First-principles data

Zn3STe2 in #1
functional: PET-OMat-S (machine-learned potential)
formation energy: -0.40 eV/atom

CaMn2P2 in #139, -1% biaxial strain parallel to (001)
functional: r²SCAN
magnetic moment: 0.62 μB/atom

VCrGaC in #164
functional: MACE-MPA-0 (machine-learned potential)
shear modulus (Hill average): 85.74 GPa
Young's modulus (Hill average): 219.4 GPa
elastic constant C11: 300.2 GPa
elastic constant C12: 104.5 GPa
elastic constant C13: 114.5 GPa
elastic constant C33: 233.3 GPa

ScTiFe2 in #123
functional: PBEsol
remark: doubtful
spin polarisation near the Fermi level: -36.91 %